Simulation summary

a 4-atom W cluster on Rh(111), lowest form found, unreacted with the surface by DFT (PBEsol) (remark: the same calculation in r2SCAN+rVV10 missed its lab check) => energy gain per atom on clustering of isolated adatoms (positive if clustering is favourable) 0.36 eV, detachment energy of one atom to an isolated adatom 0.61 eV, E_form per atom (vs. bulk metal) 1.52 eV, mean adsorption energy per atom relative to free atoms (positive = exothermic) 7.62 eV, dissociation energy into adsorbed 2-atom and 2-atom clusters 1.90 eV
Mo cluster of 6 atoms on β-Si₃N₄(101̄0) carrying 4.5 NH₂/nm² and 4.5 NH/nm², most stable configuration found, no reaction with the surface by DFT (PBEsol) (remark: the same calculation in r2SCAN+rVV10 missed its lab check; may include a change of the surface itself; a lower flat form between the capping groups may have been missed; rests on an intact structure that is metastable against reacting with the surface; a cluster changed between flat and heaped in this method) => energy gain per atom on clustering of isolated adatoms (positive if clustering is favourable) 3.86 eV, detachment energy of one atom to an isolated adatom 5.33 eV, dissociation energy into adsorbed 4-atom and 2-atom clusters 4.87 eV, dissociation energy into adsorbed 3-atom and 3-atom clusters 6.29 eV
a 3-atom Ti cluster on TiN(111), with a full layer of NH in the places of the next N, lowest form found, including any reaction with the surface by RPBE (remark: the same calculation in r2SCAN+rVV10 missed its lab check; it reacts with the surface, and a lower structure may well be missing; an idealized termination) => energy gain per atom on clustering of isolated adatoms (positive if clustering is favourable) 1.25 eV, E_form per atom (vs. bulk metal) -1.12 eV, mean adsorption energy per atom relative to free atoms (positive = exothermic) 5.93 eV
6-atom Ta nanocluster on a single-layer 1T-HfS₂ nanosheet, most stable configuration found, no reaction with the surface by DFT (PBEsol) (remark: the same calculation in r2SCAN+rVV10 missed its lab check; rests on an intact structure that is metastable against reacting with the surface) => energy gain per atom on clustering of isolated adatoms (positive if clustering is favourable) 0.60 eV, E_form per atom (vs. bulk metal) 1.98 eV, mean adsorption energy per atom relative to free atoms (positive = exothermic) 6.95 eV, dissociation energy into adsorbed 4-atom and 2-atom clusters 3.86 eV
Mo_2 adsorbed on Cl-covered α-cristobalite SiO₂(101) (4.9 Cl/nm²), most stable configuration found, no reaction with the surface by DFT (PBEsol) (remark: the same calculation in r2SCAN+rVV10 missed its lab check; rests on an intact structure that is metastable against reacting with the surface) => energy gain per atom on clustering of isolated adatoms (positive if clustering is favourable) 2.32 eV, detachment energy of one atom to an isolated adatom 4.63 eV, E_form per atom (vs. bulk metal) 4.70 eV, mean adsorption energy per atom relative to free atoms (positive = exothermic) 2.42 eV
supported Pd_5 cluster on a single layer of MoS₂, most stable configuration found, no reaction with the surface by r2SCAN+rVV10 (remark: this method missed its lab check) => energy gain per atom on clustering of isolated adatoms (positive if clustering is favourable) 0.26 eV, detachment energy of one atom to an isolated adatom 0.42 eV, mean adsorption energy per atom relative to free atoms (positive = exothermic) 2.91 eV, dissociation energy into adsorbed 3-atom and 2-atom clusters 0.66 eV
5-atom Ti cluster on the unpassivated (001) surface of β-Mo₂N-type tetragonal W₂N, most stable configuration found, no reaction with the surface by DFT (PBEsol) (remark: the same calculation in r2SCAN+rVV10 missed its lab check; a larger cell may hold a lower, longer shape; rests on an intact structure that is metastable against reacting with the surface; the surface is metastable, as it has a lower form) => energy gain per atom on clustering of isolated adatoms (positive if clustering is favourable) 0.48 eV, detachment energy of one atom to an isolated adatom 0.38 eV, E_form per atom (vs. bulk metal) -0.14 eV, mean adsorption energy per atom relative to free atoms (positive = exothermic) 5.96 eV, dissociation energy into adsorbed 3-atom and 2-atom clusters 1.21 eV
In_3 cluster on the clean m-HfO₂(1̄11) surface, most stable configuration found, no reaction with the surface by rev-vdW-DF2 (remark: the same calculation in r2SCAN+rVV10 missed its lab check) => energy gain per atom on clustering of isolated adatoms (positive if clustering is favourable) 0.40 eV, detachment energy of one atom to an isolated adatom 0.65 eV, mean adsorption energy per atom relative to free atoms (positive = exothermic) 1.71 eV
Ir_4 on clean W-terminated WC(0001), most stable configuration found, no reaction with the surface by RPBE (remark: the same calculation in r2SCAN+rVV10 missed its lab check; a larger cell may hold a lower, longer shape) => energy gain per atom on clustering of isolated adatoms (positive if clustering is favourable) 0.17 eV, detachment energy of one atom to an isolated adatom 0.28 eV, E_form per atom (vs. bulk metal) -0.24 eV, mean adsorption energy per atom relative to free atoms (positive = exothermic) 6.77 eV, dissociation energy into adsorbed 2-atom and 2-atom clusters 0.83 eV
2-atom Au cluster on bare NiSi(010), in the setting Pnma, whose b is the shortest axis, lowest-energy isomer located, incl. any surface reaction by r2SCAN+rVV10 (remark: this method missed its lab check; may include a change of the surface itself; it reacts with the surface, and a lower structure may well be missing; the thin slab distorts; the surface is metastable, as it has a lower form) => energy gain per atom on clustering of isolated adatoms (positive if clustering is favourable) -0.01 eV, E_form per atom (vs. bulk metal) -0.25 eV, mean adsorption energy per atom relative to free atoms (positive = exothermic) 4.07 eV
2-atom Ru cluster on Cl-covered Si(100)-(2×1), each dimer atom bearing one Cl, lowest-energy isomer located, incl. any surface reaction by DFT (PBEsol) (remark: the same calculation in r2SCAN+rVV10 missed its lab check; an atom lies within the surface; may include a change of the surface itself; includes the cost of raising sunken adatoms to the surface; it reacts with the surface, and a lower structure may well be missing) => energy gain per atom on clustering of isolated adatoms (positive if clustering is favourable) 0.40 eV
a 4-atom Ru cluster on bare RuO2(110), lowest form found, unreacted with the surface by r2SCAN+rVV10 (remark: this method missed its lab check; the slab's magnetism may be an artefact) => energy gain per atom on clustering of isolated adatoms (positive if clustering is favourable) 1.38 eV, E_form per atom (vs. bulk metal) 1.71 eV, mean adsorption energy per atom relative to free atoms (positive = exothermic) 4.97 eV
5-atom Pd cluster on the Ru(0001) surface, most stable configuration found, no reaction with the surface by r2SCAN+rVV10 (remark: this method missed its lab check) => energy gain per atom on clustering of isolated adatoms (positive if clustering is favourable) 0.31 eV, mean adsorption energy per atom relative to free atoms (positive = exothermic) 4.42 eV, dissociation energy into adsorbed 3-atom and 2-atom clusters 0.69 eV
Sb_6 on clean α-Al₂O₃(0001), most stable configuration found, no reaction with the surface by rev-vdW-DF2 (remark: the same calculation in r2SCAN+rVV10 missed its lab check) => energy gain per atom on clustering of isolated adatoms (positive if clustering is favourable) 1.45 eV, detachment energy of one atom to an isolated adatom 1.91 eV, mean adsorption energy per atom relative to free atoms (positive = exothermic) 2.69 eV, dissociation energy into adsorbed 4-atom and 2-atom clusters 0.89 eV, dissociation energy into adsorbed 3-atom and 3-atom clusters 1.16 eV
supported Ir cluster (2 atoms) on clean TiO₂(110) in the rutile structure, most stable configuration found, no reaction with the surface by rev-vdW-DF2 (remark: the same calculation in r2SCAN+rVV10 missed its lab check; depends on the slab's thickness) => energy gain per atom on clustering of isolated adatoms (positive if clustering is favourable) 1.33 eV, detachment energy of one atom to an isolated adatom 2.66 eV, E_form per atom (vs. bulk metal) 3.55 eV, mean adsorption energy per atom relative to free atoms (positive = exothermic) 4.16 eV
a 6-atom W cluster on monolayer WSe2, lowest form found, unreacted with the surface by HSE06+D3(BJ)//r2SCAN+rVV10 (remark: the same calculation in r2SCAN+rVV10 missed its lab check; rests on an intact structure that is metastable against reacting with the surface) => energy gain per atom on clustering of isolated adatoms (positive if clustering is favourable) 3.39 eV, dissociation energy into adsorbed 4-atom and 2-atom clusters 6.48 eV
Ir_6/ZrN(100) (clean surface), most stable configuration found, no reaction with the surface by r2SCAN+rVV10 (remark: this method missed its lab check; the program warned about an electronic state) => energy gain per atom on clustering of isolated adatoms (positive if clustering is favourable) 0.68 eV, detachment energy of one atom to an isolated adatom 0.48 eV, E_form per atom (vs. bulk metal) 1.16 eV, mean adsorption energy per atom relative to free atoms (positive = exothermic) 6.42 eV, dissociation energy into adsorbed 4-atom and 2-atom clusters 0.77 eV, dissociation energy into adsorbed 3-atom and 3-atom clusters 1.34 eV
3-atom W nanocluster on ML h-BN, most stable configuration found, no reaction with the surface by rev-vdW-DF2 (remark: the same calculation in r2SCAN+rVV10 missed its lab check; a cluster changed between flat and heaped in this method) => energy gain per atom on clustering of isolated adatoms (positive if clustering is favourable) 3.60 eV, detachment energy of one atom to an isolated adatom 5.56 eV, E_form per atom (vs. bulk metal) 4.78 eV, mean adsorption energy per atom relative to free atoms (positive = exothermic) 3.95 eV
2-atom Ti cluster on the Ir(111) surface, most stable configuration found, no reaction with the surface by r2SCAN+rVV10 (remark: this method missed its lab check) => energy gain per atom on clustering of isolated adatoms (positive if clustering is favourable) -0.23 eV, detachment energy of one atom to an isolated adatom -0.46 eV, E_form per atom (vs. bulk metal) -1.32 eV, mean adsorption energy per atom relative to free atoms (positive = exothermic) 6.20 eV
2-atom Sn cluster on the Ta(110) surface, most stable configuration found, no reaction with the surface by DFT (PBEsol) (remark: the same calculation in r2SCAN+rVV10 missed its lab check) => energy gain per atom on clustering of isolated adatoms (positive if clustering is favourable) 0.19 eV, detachment energy of one atom to an isolated adatom 0.38 eV
Ir_4/MgO(100) (clean surface), most stable configuration found, no reaction with the surface by DFT (PBEsol) (remark: the same calculation in r2SCAN+rVV10 missed its lab check) => energy gain per atom on clustering of isolated adatoms (positive if clustering is favourable) 2.65 eV, detachment energy of one atom to an isolated adatom 4.03 eV, E_form per atom (vs. bulk metal) 3.31 eV, mean adsorption energy per atom relative to free atoms (positive = exothermic) 5.07 eV, dissociation energy into adsorbed 2-atom and 2-atom clusters 4.97 eV
6-atom Ta cluster on bare θ-TaN(0001), ending in Ta, most stable configuration found, no reaction with the surface by DFT (PBEsol) (remark: the same calculation in r2SCAN+rVV10 missed its lab check; a larger cell may hold a lower, longer shape) => energy gain per atom on clustering of isolated adatoms (positive if clustering is favourable) 0.95 eV, detachment energy of one atom to an isolated adatom 1.24 eV, E_form per atom (vs. bulk metal) 0.63 eV, mean adsorption energy per atom relative to free atoms (positive = exothermic) 8.30 eV, dissociation energy into adsorbed 4-atom and 2-atom clusters 1.24 eV, dissociation energy into adsorbed 3-atom and 3-atom clusters 1.28 eV
2-atom Ti cluster on the Cu(100) surface, most stable configuration found, no reaction with the surface by RPBE (remark: the same calculation in r2SCAN+rVV10 missed its lab check) => energy gain per atom on clustering of isolated adatoms (positive if clustering is favourable) 0.44 eV, detachment energy of one atom to an isolated adatom 0.87 eV, E_form per atom (vs. bulk metal) 1.30 eV, mean adsorption energy per atom relative to free atoms (positive = exothermic) 3.52 eV
6-atom Cu cluster on the Pt(111) surface, most stable configuration found, no reaction with the surface by RPBE (remark: the same calculation in r2SCAN+rVV10 missed its lab check) => energy gain per atom on clustering of isolated adatoms (positive if clustering is favourable) 0.17 eV, detachment energy of one atom to an isolated adatom 0.26 eV, E_form per atom (vs. bulk metal) 0.08 eV, mean adsorption energy per atom relative to free atoms (positive = exothermic) 2.96 eV, dissociation energy into adsorbed 4-atom and 2-atom clusters 0.48 eV, dissociation energy into adsorbed 3-atom and 3-atom clusters 0.40 eV